First-principles data

Calculations on hexagonal Co3CuZr2 (No. 194) with r²SCAN yield a states at the Fermi level of 1.01 per eV per atom.